Task: estimate the DFT-HSE06 result for SrSn2SbAs (space group C2/m).
Answer: ΔE_mix vs. R-3m SrSn2Sb2 and R-3m SrSn2As2 17.55 meV atom⁻¹